{"formula": "Nb2MoRu4Ag", "sg": "P4/mmm", "case": "-3% biaxial strain in the (001) plane", "xc": "rMS-RPBEl", "theoretical band gap [eV]": 0.0}
{"formula": "CH3Br", "sg": "P21/c", "xc": "HSE06+D3(BJ)", "theoretical band gap [eV]": 5.6}
{"formula": "trigonal RbCsAg₂Te₂", "sg": "P3̄m1", "xc": "B3PW91", "theoretical band gap [eV]": 1.7}
{"formula": "monoclinic C₂₈H₁₆N₂", "sg": "C2/c", "case": "at 6 GPa", "xc": "RS-DDH", "theoretical band gap [eV]": 2.4}